Within RPBE on r²SCAN geometries, Ir migration by the vacancy mechanism in TiSi2 in Cmcm (on Ti's site, paired with a vacancy of Ti, axes a < c < b) (remark: the same calculation in r2SCAN missed its lab check) is found to have an activation energy of diffusion at a fixed vacancy concentration of 3.61 eV. Within RPBE on r²SCAN geometries, Rh diffusion by exchange with a vacancy in tantalum monocarbide (TaC) in No. 225 (on Ta's site, paired with a vacancy of Ta) (remark: the same calculation in r2SCAN missed its lab check) is found to have an activation energy of diffusion at a fixed vacancy concentration of 4.11 eV. Within optB86b-vdW on r²SCAN geometries, Mn diffusion by exchange with a vacancy in tantalum diboride (TaB2) in No. 191 (on Ta's site, paired with a vacancy of Ta) (remark: the same calculation in r2SCAN missed its lab check; an upper bound) is found to have an activation energy of diffusion at a fixed vacancy concentration of 4.95 eV. Within RPBE on r²SCAN geometries, Cu migration by the vacancy mechanism in IrAl in Pm-3m (on Al's site, paired with a vacancy of Al) (remark: the same calculation in r2SCAN missed its lab check; may not be converged with the cell's size; an upper bound) is found to have an activation energy of diffusion at a fixed vacancy concentration of 2.42 eV. W diffusion by exchange with a vacancy in molybdenum phosphide (MoP) in No. 187 (on Mo's site, paired with a vacancy of Mo) was studied in r2SCAN (remark: this method missed its lab check; a structure wasn't relaxed in its final electronic state), where its activation energy of diffusion at a fixed vacancy concentration equals 4.32 eV. Ni diffusion by exchange with a vacancy in AlTi2C in No. 194 (on Al's site, paired with a vacancy of Al) was studied in PBEsol on r²SCAN geometries (remark: the same calculation in r2SCAN missed its lab check; a lower path may be missing), where its activation energy of diffusion at a fixed vacancy concentration equals 0.69 eV. Y diffusion by exchange with a vacancy in diniobium nitride (Nb2N) in No. 162 (on Nb's site, paired with a vacancy of Nb) was studied in PBEsol on r²SCAN geometries (remark: the same calculation in r2SCAN missed its lab check), where its activation energy of diffusion at a fixed vacancy concentration equals 3.28 eV. Within optB86b-vdW on r²SCAN geometries, Be diffusion by exchange with a vacancy in vanadium aluminum carbide (V2AlC) in No. 194 (on Al's site, paired with a vacancy of Al) (remark: the same calculation in r2SCAN missed its lab check) is found to have an activation energy of diffusion at a fixed vacancy concentration of 0.86 eV. Hf diffusion by exchange with a vacancy in cobalt disilicide (CoSi2) in No. 225 (starting from Hf on Co's site and a vacancy of Co, whose lowest pair has Hf moved to Si's site) was studied in PBEsol on r²SCAN geometries (remark: the same calculation in r2SCAN missed its lab check; a structure wasn't relaxed in its final electronic state; an upper bound), where its activation energy of diffusion at a fixed vacancy concentration equals 1.68 eV. Os migration by the vacancy mechanism in MoC in P-6m2 (on C's site, paired with a vacancy of C) was studied in PBEsol on r²SCAN geometries (remark: the same calculation in r2SCAN missed its lab check), where its activation energy of diffusion at a fixed vacancy concentration equals 1.76 eV. Ni diffusion by exchange with a vacancy in niobium diboride (NbB2) in No. 191 (on Nb's site, paired with a vacancy of Nb) was studied in RPBE on r²SCAN geometries (remark: the same calculation in r2SCAN missed its lab check), where its activation energy of diffusion at a fixed vacancy concentration equals 4.62 eV. Within r2SCAN, Hf diffusion by exchange with a vacancy in ruthenium aluminide (RuAl) in No. 221 (starting from Hf on Ru's site and a vacancy of Ru, whose lowest pair has Hf moved to Al's site) (remark: this method missed its lab check; an upper bound) is found to have an activation energy of diffusion at a fixed vacancy concentration of 2.15 eV.